Computed values

According to DFT-PBEsol, a (10-10) film of Rb2LiCrI6 (about 14 Å thick (on the ordered crystal's own axes), with Br for the outermost I) has a highest spin magnetic moment among all atomic sites of 2.935 μB.

According to DFT-r2SCAN, a Br atom occupying a Se lattice site (next to 1 In and 2 Sb) in monoclinic Ba2InSbSe5 [P2_1, no. 4] (on 1 of 20 sublattice sites) (remark: doubtful: the cells may differ in a second way, such as a distortion that only some of them made, so their differences needn't come from the stated change) has a ΔE_sub of -0.1 eV.